First-principles data

Compound & Space group & System & Theory & Remark & Result \\
\hline
Ru(0001)-(2×2) with 0.25 ML of O in hcp sites & - & O atom (in OS; bonded to S, and to Ru of the surface) of reacted SOCl2 (split into OS (on Ru) and 2 × Cl (on Ru)), coverage 0.99 per nm² & PBEsol ΔSCF on r2SCAN+rVV10 geometries & not checked against measurements; other products may be lower & core-level O 1s binding-energy shift (relative to O bonded to S in gaseous SOCl2, after adding the adsorbate-free surface's work function) -3.75 eV \\
second transition state in the aqueous cleavage of the Si-O bond of Si(OH)3-OTi(OH)3 (a cluster model of a silicate of Ti) by HF & - & 3 further explicit waters, etchant at 1 mol/L, associative path; at this point: H transfer & B3LYP-D4/C-PCM & - & Si-O distance (bond to the leaving group) 1.831 Å; magnitude of the imaginary frequency 705 cm-1 \\
InGaZnO$_{4}$ & P2/m & $\mathrm{F_{O}}$–$\mathrm{F_{i}}$ complex, with its cations ordered, in its lowest form at each charge & HSEsol & not checked against measurements & relaxation volume (charge +2, Fermi level at the valence band top) 14.7 Å³; relaxation volume (charge +2, Fermi level at the conduction band bottom) 22.0 Å³ \\
gaseous InH & - & - & PBE0-D3(BJ) & - & dipole moment 0.80 D; HOMO energy -5.70 eV; calculated HOMO-LUMO gap 3.95 eV; zero-point energy 8.7 kJ/mol; standard entropy at 298 K 208 J/(mol K); harmonic wavenumber of the strongest infrared band 1454 cm-1 \\